With r²SCAN, we obtain for AlAu2Zn2 (space group #36) an energy of formation of -0.3 eV per atom.

Calculations on LaSn6Ta6 (space group #191) with r²SCAN yield an energy of formation of -0.2 eV per atom.

With r²SCAN, we obtain for AlPd5Ta (space group #123) an energy of formation of -0.6 eV per atom.

With r²SCAN, we obtain for MgHf3Ru4 (space group P4/mmm) an energy of formation of -0.7 eV per atom.

Calculations on Cu4HfSc (space group #123) with r²SCAN yield an energy of formation of -0.2 eV per atom.

With r²SCAN, we obtain for Na2PuAlH8 (space group P2/m) an energy of formation of -0.3 eV per atom.

With r2SCAN+rVV10, we obtain for CsRbSeTe (space group #156) an energy of formation of -1.1 eV per atom.

With r²SCAN, we obtain for AuCuF6Zn (space group #15) an energy of formation of -1.8 eV per atom.

Calculations on MgIrP (space group P21/c) with r²SCAN yield an energy of formation of -0.7 eV per atom.

With r²SCAN, we obtain for Cu3S4Si (space group #121) an energy of formation of -0.5 eV per atom.

Calculations on K2Se2Zn (space group #72) with r2SCAN+rVV10 yield an energy of formation of -1.2 eV per atom.

Calculations on HgPd6Th (space group #123) with r²SCAN yield an energy of formation of -0.6 eV per atom.

Calculations on CoLaSn3 (space group #65) with r²SCAN yield an energy of formation of -0.4 eV per atom.

Calculations on AgNiRh2Sc4 (space group #166) with r²SCAN yield an energy of formation of -0.7 eV per atom.

Calculations on IrSnTe (space group #4) with r²SCAN yield an energy of formation of -0.4 eV per atom.

With r²SCAN, we obtain for CaLa6Rh4 (space group #1) an energy of formation of -0.6 eV per atom.